The (11-20) surface of GaAlNAs (P3m1) (7.1 Å film) was studied in DFT-PBE (remark: doubtful: it includes the strain energy of another functional's geometry), where its specific surface energy equals 0.12 J m⁻².